First-principles data

transition-state theory on rev-vdW-DF2//r2SCAN+rVV10 (no better than guessing on published processes) run on W(110) (bare) against a-Si3N4 terminated by NH2 at 4.3 per nm² and NH at 4.3 per nm², initial uptake of tetrakis(ethylmethylamido)hafnium with no inhibitor, precursor partial pressure 10 Pa (remark: this method missed its lab check on sticking probabilities; first steps on ideal surfaces, not a film's selectivity; one patch of a glass that a learned potential made; the slab has a lower form; this approach missed its lab check on selectivity; uptake on W(110) may be too high) finished: log10 of the relative uptake rate on W(110) versus Si3N4 at 150 °C = 2.2, log10 of the relative uptake rate on W(110) versus Si3N4 at 250 °C = 3.5, log10 of the relative uptake rate on W(110) versus Si3N4 at 350 °C = 4.3